First-principles data

r2SCAN+rVV10 gives the reaction Cl* + H* → HCl(g) (recombinative desorption) at two bonded surface atoms (Ga-Cl and Sb-H) on otherwise clean GaSb(110) (1.58 nm² cell) (remark: this method missed its lab check on barriers) an Ea of 1.28 eV and an activation energy of the reverse reaction starting from the adsorbed products of 0.43 eV.